With r2SCAN, we obtain for LiNbO3-type magnesium titanate (R3c) (+2% biaxial strain in (10$\bar{1}$0), no Poisson relaxation) a softest optical mode frequency at q = 0 (negative if unstable) of 234.3 cm^-1, a relative permittivity ε$_r$ (electronic contribution, averaged over directions) of 4.603 and a long-wavelength refractive index n$_∞$ averaged over polarisation directions of 2.145. Experimentally, unstrained MgTiO3 (geikielite (hexagonal), R-3) has a refractive index of 2.19 (mean index).
With PET-OMat-S (machine-learned potential), we obtain for LaPd$_2$SbAs (Cmcm) (lattice fixed to that of LaMn$_2$SbAs) (remark: doubtful: it relaxed to a cell whose proportions differ from the given one's by over 8%) a softest optical mode frequency at q = 0 (negative if unstable) of 19.08 cm^-1.
With PBEsol, we obtain for Hg$_7$S$_2$Se$_2$Te$_3$ (C2/m) a softest optical mode frequency at q = 0 (negative if unstable) of -51.68 cm^-1.
Calculations on PbBr$_3$ (C2/m) ([100]–[010] shear strain: +2.25%) with rev-vdW-DF2 yield a softest optical mode frequency at q = 0 (negative if unstable) of 24.79 cm^-1.
With r2SCAN+rVV10, we obtain for molybdenum disulfide (P$\bar{6}$m2) a softest optical mode frequency at q = 0 (negative if unstable) of 283.6 cm^-1.
With HSE06, we obtain for BaAgIn$_2$ (R3m) a softest optical mode frequency at q = 0 (negative if unstable) of 54.93 cm^-1.
Calculations on TaNi$_6$Sn (P4/mmm) (+2% biaxial strain in (110), no Poisson relaxation) with PET-OMat-S (machine-learned potential) yield a softest optical mode frequency at q = 0 (negative if unstable) of 98.90 cm^-1.
Calculations on SiGe (P3m1) (6 GPa) with GFN1-xTB (tight binding) yield a softest optical mode frequency at q = 0 (negative if unstable) of 45.53 cm^-1.
Calculations on Sr$_2$Bi$_2$O$_7$ (Imma) (-0.8% [001] uniaxial strain) with HSE06 yield a softest optical mode frequency at q = 0 (negative if unstable) of 56.97 cm^-1.
Calculations on AlBiSe$_3$ (C2/m) with MACE-MPA-0+D3(BJ) (machine-learned potential) yield a softest optical mode frequency at q = 0 (negative if unstable) of 25.04 cm^-1.
With PBEsol, we obtain for TaNbSi$_2$As$_2$ (P4mm) a softest optical mode frequency at q = 0 (negative if unstable) of 99.08 cm^-1, a phonon-induced electrical resistivity parallel to the basal plane at 300 K of 40.08 μΩ cm, a c-axis resistivity due to electron-phonon scattering at 300 K of 46.13 μΩ cm, an electron-phonon interaction constant lambda of 0.186 and an electron mean free path (EMFP) at 300 K of 10.94 nm.
With r2SCAN+D3(BJ), we obtain for MgMoN2 (P63/mmc) (+4.5% biaxial strain in the (10-10) plane) a softest optical mode frequency at q = 0 (negative if unstable) of 99.63 cm^-1, a relative permittivity ε$_r$ (electronic contribution, averaged over directions) of 11.36 and a long-wavelength refractive index n$_∞$ averaged over polarisation directions of 3.370.
With r2SCAN, we obtain for TaCr$_2$ (Fd$\bar{3}$m) (-2% [111] uniaxial strain) a softest optical mode frequency at q = 0 (negative if unstable) of 154.5 cm^-1.
With PET-OMat-S (machine-learned potential), we obtain for CaPd$_2$AsP$_3$ (Imm2) (-1.2% (001) biaxial strain) a softest optical mode frequency at q = 0 (negative if unstable) of 11.85 cm^-1.
With PBEsol, we obtain for Zr$_2$Al (I4/mcm) a softest optical mode frequency at q = 0 (negative if unstable) of 86.70 cm^-1.
Calculations on GdAuZn$_2$Ga (I$\bar{4}$m2) with PBEsol yield a softest optical mode frequency at q = 0 (negative if unstable) of 56.24 cm^-1.
With HSE06, we obtain for C49 zirconium disilicide (-3% biaxial strain in (001), no Poisson relaxation) a softest optical mode frequency at q = 0 (negative if unstable) of 171.4 cm^-1.
Calculations on RbNa$_2$TaSe$_4$ (I$\bar{4}$2m) (4 GPa) with PBEsol yield a softest optical mode frequency at q = 0 (negative if unstable) of 24.41 cm^-1, a relative permittivity ε$_r$ (electronic contribution, averaged over directions) of 5.165, a long-wavelength refractive index n$_∞$ averaged over polarisation directions of 2.273 and a n$_e$ − n$_o$ of -0.020.
Calculations on In$_3$Al$_2$As$_5$ (R3m) (+4.5% [0001] uniaxial strain) with r2SCAN yield a softest optical mode frequency at q = 0 (negative if unstable) of 35.98 cm^-1.
Calculations on ScHfN2 (P63/mmc) with HSE06 yield a softest optical mode frequency at q = 0 (negative if unstable) of 78.92 cm^-1.
Calculations on D022 TaPd$_3$ (+3.6% axial strain along [100] at fixed cross-section) with HSE06 yield a softest optical mode frequency at q = 0 (negative if unstable) of 98.47 cm^-1.
With r2SCAN, we obtain for KGaC$_2$O$_6$ (R$\bar{3}$) (lattice fixed to that of KAlC$_2$O$_6$) a softest optical mode frequency at q = 0 (negative if unstable) of 129.6 cm^-1, a relative permittivity ε$_r$ (electronic contribution, averaged over directions) of 2.667, a long-wavelength refractive index n$_∞$ averaged over polarisation directions of 1.633 and a n$_e$ − n$_o$ of -0.210.
With PBEsol, we obtain for La$_4$Au$_2$Zn$_3$Ag$_3$ (Fmm2) a softest optical mode frequency at q = 0 (negative if unstable) of -30.36 cm^-1.
Calculations on Hf$_2$GaSb$_3$ (P$\bar{4}$m2) (4.5 GPa) with r2SCAN yield a softest optical mode frequency at q = 0 (negative if unstable) of 81.92 cm^-1.
With PET-OMAD-S (machine-learned potential), we obtain for Al$_5$N$_2$P$_3$ (R3m) a softest optical mode frequency at q = 0 (negative if unstable) of 68.17 cm^-1.
With PBEsol, we obtain for RbAg$_3$Te$_2$ (P$\bar{3}$m1) a softest optical mode frequency at q = 0 (negative if unstable) of 38.59 cm^-1, a relative permittivity ε$_r$ (electronic contribution, averaged over directions) of 6.091, a long-wavelength refractive index n$_∞$ averaged over polarisation directions of 2.468 and a n$_e$ − n$_o$ of -0.180.
With PBEsol, we obtain for cobalt monogermanide (Pnma) (-1% (010) biaxial strain) a softest optical mode frequency at q = 0 (negative if unstable) of 109.8 cm^-1.
Calculations on RuGe$_2$ (C2/m) with PBEsol yield a softest optical mode frequency at q = 0 (negative if unstable) of 120.6 cm^-1.
With HSE06, we obtain for CuPS (Pmn2$_1$) a softest optical mode frequency at q = 0 (negative if unstable) of 90.54 cm^-1.
With HSE06, we obtain for Co$_3$Si (Fm$\bar{3}$m) a softest optical mode frequency at q = 0 (negative if unstable) of 190.6 cm^-1.
Calculations on Te4Sb3AsBr4 (Cm) with PET-MAD-S 1.6+D3(BJ) (machine-learned potential) yield a softest optical mode frequency at q = 0 (negative if unstable) of 34.67 cm^-1.
Calculations on AcSCl (F$\bar{4}$3m) (-0.5% (111) biaxial strain) with HSE12 yield a softest optical mode frequency at q = 0 (negative if unstable) of 152.7 cm^-1.